Calculated properties

Calculations on SrSm2BeO5 (Pna21) with HSE06 yield a crystal density of 7.20 g cm⁻³ and an energy relative to the most stable decomposition products of 15 meV per atom. With HSE06, we obtain for Cs2MgAg2P2 (C2/m) a calculated energy gap of 2.31 eV.